Compound & System & Theory & Result \\
\hline
gaseous AlF3(SMe2)⁻ & doublet, in loosely held pieces, anion of: (dimethyl sulfide)trifluoroaluminium & ωB97X-D3(BJ) & energy of zero-point vibrations 2.120 eV \\
gaseous InBr3(py) & name: tribromo(pyridine)indium & ωB97X-D3(BJ) & energy of zero-point vibrations 2.567 eV \\
gaseous Hf(NMe2)3⁺ & singlet, cation of: tris(dimethylamido)hafnium & ωB97X-D3(BJ) & energy of zero-point vibrations 6.748 eV \\
gaseous Rh(CO)(PF3)⁻ & singlet, anion of: carbonyl(trifluorophosphine)rhodium & ωB97X-D3(BJ) & energy of zero-point vibrations 0.470 eV; lowest normal-mode frequency (harmonic) 18 cm^-1; ω$_{max}$ (harmonic) 1969 cm^-1 \\
gaseous COS⁺ & doublet, cation of: carbonyl sulfide & ωB97X-D3(BJ) & energy of zero-point vibrations 0.238 eV \\
gaseous HOF & name: hypofluorous acid & ωB97X-D3(BJ) & energy of zero-point vibrations 0.388 eV \\
gaseous SiMe(OMe)3 & name: trimethoxy(methyl)silane & ωB97X-D3(BJ) & energy of zero-point vibrations 4.527 eV \\
gaseous ScHCl2 & name: dichlorohydridoscandium & ωB97X-D3(BJ) & energy of zero-point vibrations 0.202 eV \\
gaseous GeCl2Br2 & name: dibromodichlorogermane & ωB97X-D3(BJ) & energy of zero-point vibrations 0.137 eV; lowest normal-mode frequency (harmonic) 92 cm^-1; ω$_{max}$ (harmonic) 472 cm^-1 \\
gaseous MoOBr3 & name: tribromooxomolybdenum & ωB97X-D3(BJ) & energy of zero-point vibrations 0.163 eV; lowest normal-mode frequency (harmonic) 25 cm^-1; ω$_{max}$ (harmonic) 1116 cm^-1 \\
gaseous CHF2CN & name: difluoroacetonitrile & ωB97X-D3(BJ) & energy of zero-point vibrations 0.854 eV; lowest normal-mode frequency (harmonic) 198 cm^-1; ω$_{max}$ (harmonic) 3124 cm^-1 \\
gaseous SnF3⁻ & singlet, anion of: tin trifluoride & ωB97X-D3(BJ) & energy of zero-point vibrations 0.126 eV \\
gaseous AsI3⁻ & doublet, anion of: arsenic triiodide & ωB97X-D3(BJ) & energy of zero-point vibrations 0.042 eV \\
gaseous HfF4(py)⁺ & doublet, in loosely held pieces, cation of: tetrafluoro(pyridine)hafnium & ωB97X-D3(BJ) & energy of zero-point vibrations 2.625 eV \\
gaseous AlH(OSiH3)⁻ & singlet, anion of: hydrido(siloxo)aluminium & ωB97X-D3(BJ) & energy of zero-point vibrations 0.933 eV; lowest normal-mode frequency (harmonic) 142 cm^-1; ω$_{max}$ (harmonic) 2188 cm^-1 \\
gaseous TaF4(OtBu)⁺ & doublet, rearranged, cation of: (tert-butoxo)tetrafluorotantalum & ωB97X-D3(BJ) & energy of zero-point vibrations 3.496 eV \\
gaseous SnCl3(NiPr2)⁻ & doublet, anion of: trichloro(diisopropylamido)tin & ωB97X-D3(BJ) & energy of zero-point vibrations 5.395 eV \\
gaseous SiHMe(OEt) & name: ethoxohydrido(methyl)silicon & ωB97X-D3(BJ) & energy of zero-point vibrations 3.157 eV \\
gaseous Cu(PH3)⁺ & singlet, cation of: (phosphine)copper & ωB97X-D3(BJ) & energy of zero-point vibrations 0.751 eV; lowest normal-mode frequency (harmonic) 320 cm^-1; ω$_{max}$ (harmonic) 2556 cm^-1 \\
gaseous HfBr4 & name: hafnium tetrabromide & ωB97X-D3(BJ) & energy of zero-point vibrations 0.090 eV; lowest normal-mode frequency (harmonic) 62 cm^-1; ω$_{max}$ (harmonic) 289 cm^-1 \\
gaseous HfCp(OMe)2 & name: (cyclopentadienyl)dimethoxohafnium & ωB97X-D3(BJ) & energy of zero-point vibrations 4.558 eV \\
gaseous GaCl3(OMe2) & name: trichloro(dimethyl ether)gallium & ωB97X-D3(BJ) & energy of zero-point vibrations 2.371 eV \\
gaseous IrCl(PF3)⁻ & doublet, anion of: chloro(trifluorophosphine)iridium & ωB97X-D3(BJ) & energy of zero-point vibrations 0.304 eV; lowest normal-mode frequency (harmonic) 39 cm^-1; ω$_{max}$ (harmonic) 876 cm^-1 \\
gaseous GaF2(OH) & name: difluoro(hydroxo)gallium & ωB97X-D3(BJ) & energy of zero-point vibrations 0.488 eV; lowest normal-mode frequency (harmonic) 174 cm^-1; ω$_{max}$ (harmonic) 3896 cm^-1 \\
gaseous TiFCl3⁺ & doublet, cation of: trichlorofluorotitanium & ωB97X-D3(BJ) & energy of zero-point vibrations 0.179 eV; lowest normal-mode frequency (harmonic) 89 cm^-1; ω$_{max}$ (harmonic) 862 cm^-1 \\
gaseous TaClBr⁺ & triplet, cation of: bromochlorotantalum & ωB97X-D3(BJ) & energy of zero-point vibrations 0.054 eV \\
gaseous Ru(CO)(PF3)⁺ & doublet, cation of: carbonyl(trifluorophosphine)ruthenium & ωB97X-D3(BJ) & energy of zero-point vibrations 0.538 eV; lowest normal-mode frequency (harmonic) 31 cm^-1; ω$_{max}$ (harmonic) 2216 cm^-1 \\
gaseous n-C3F7I & name: heptafluoro-1-iodopropane & ωB97X-D3(BJ) & energy of zero-point vibrations 1.066 eV \\
gaseous SiOBr2⁻ & doublet, anion of: dibromooxosilicon & ωB97X-D3(BJ) & energy of zero-point vibrations 0.148 eV \\
gaseous GeF4(OMe2)⁺ & doublet, in loosely held pieces, cation of: (dimethyl ether)tetrafluorogermanium & ωB97X-D3(BJ) & energy of zero-point vibrations 2.383 eV \\
gaseous SnEt4 & name: tetraethyltin & ωB97X-D3(BJ) & energy of zero-point vibrations 7.111 eV \\
gaseous Ta(vinyl)Cl4⁺ & doublet, rearranged, cation of: tetrachloro(vinyl)tantalum & ωB97X-D3(BJ) & energy of zero-point vibrations 1.322 eV \\